Simulation summary

In4TeSeS2 (P3m1, No. 156), neutral V(Se) center, 32-atom supercell, referenced to the pure elements by MACE-MPA-0+D3(BJ) (machine-learned potential) => formation enthalpy 2.36 eV